## scheelite scandium vanadate, (001) slab, 13.2 Å slab
HSE results
nearest-neighbor distance averaged over all atoms: 1.777 Å
geometric slab thickness excluding atomic radii: 12.44 Å
minimum atomic pair distance r_min: 1.675 Å

## InAu7Ge2 (I4/mmm), (100) slab, 4.3 Å slab
GGA-PBEsol results
nearest-neighbor distance averaged over all atoms: 2.623 Å
geometric slab thickness excluding atomic radii: 2.577 Å
minimum atomic pair distance r_min: 2.490 Å

## Ru2Rh (P-3m1), (10-11) slab, 9.2 Å slab
r²SCAN results
nearest-neighbor distance averaged over all atoms: 2.600 Å
geometric slab thickness excluding atomic radii: 8.512 Å
minimum atomic pair distance r_min: 2.564 Å

## Na2AgPO4 (I-42m), (100) slab, 4.8 Å slab
r²SCAN results
nearest-neighbor distance averaged over all atoms: 1.786 Å
geometric slab thickness excluding atomic radii: 4.502 Å
minimum atomic pair distance r_min: 1.534 Å

## TiMo2 (P-3m1), (10-10) slab, 7.6 Å slab
r²SCAN results
nearest-neighbor distance averaged over all atoms: 2.505 Å
geometric slab thickness excluding atomic radii: 5.936 Å
minimum atomic pair distance r_min: 2.426 Å

## LaFI2 (P63/mmc), two-dimensional (2D) nanosheet, layer count 2
r2SCAN+D3(BJ) results
nearest-neighbor distance averaged over all atoms: 2.901 Å
thickness between the outermost atoms: 12.34 Å
average interlayer distance d: 7.885 Å

## Sc2AuAl3 (P63/mmc), (10-10) slab, 13.9 Å slab
r²SCAN results
nearest-neighbor distance averaged over all atoms: 2.762 Å
geometric slab thickness excluding atomic radii: 12.74 Å
minimum atomic pair distance r_min: 2.504 Å

## Ti4Ni2P3 (Amm2), (010) slab, 10.7 Å slab
r²SCAN results
nearest-neighbor distance averaged over all atoms: 2.363 Å
geometric slab thickness excluding atomic radii: 9.542 Å
minimum atomic pair distance r_min: 2.211 Å

## Sn2BiSbTe5 (Cm), (010) slab, 6.2 Å slab
r²SCAN results
nearest-neighbor distance averaged over all atoms: 2.860 Å
geometric slab thickness excluding atomic radii: 3.756 Å
minimum atomic pair distance r_min: 2.793 Å

## trinickel boride (Cmcm), (100) slab, 6.8 Å slab
r²SCAN results
nearest-neighbor distance averaged over all atoms: 1.986 Å
geometric slab thickness excluding atomic radii: 5.463 Å
minimum atomic pair distance r_min: 1.936 Å

## BaFeSi3 (I4mm), (100) slab, 10.6 Å slab
GGA-PBEsol results
nearest-neighbor distance averaged over all atoms: 2.492 Å
geometric slab thickness excluding atomic radii: 9.017 Å
minimum atomic pair distance r_min: 2.220 Å

## MgLaCuGa2 (I-4m2), (100) slab, 4.3 Å slab
r²SCAN results
nearest-neighbor distance averaged over all atoms: 2.593 Å
geometric slab thickness excluding atomic radii: 3.761 Å
minimum atomic pair distance r_min: 2.404 Å